RuO4 adsorbed on a full inhibitor layer of diethyl sulfide (bound by Et2S → C2H5S* + C2H5*; 2.2 per nm²) on clean (100)-oriented TiN surface (simulation cell cross-section 1.78 nm²) was studied in r2SCAN+rVV10 (remark: its electronic state is in doubt), where its shortest O–Ti distance between the molecule and the surface (O in the molecule, Ti in the surface) equals 1.75 Å, its precursor Ru height relative to the top of the undisturbed layer (highest heavy atom) equals -1.6 Å and its net molecular charge in the adsorbed state (Bader partitioning) equals -1.93 e.